Computed values

| Compound | Space group | Case | Theory | Result | experiment |
|---|---|---|---|---|---|
| Zr3Al | Pm-3m | - | revPBE | local spin moment on Zr 0.00 μ_B | - |
| KGaSnSe4 | I222, No. 23 | structure relaxed with r2SCAN+rVV10 | an optimally tuned hybrid with spin-orbit coupling | calculated min. direct gap 3.31 eV | KGaSnSe4 (γ, cubic, Pa-3): band gap = 2.1 eV |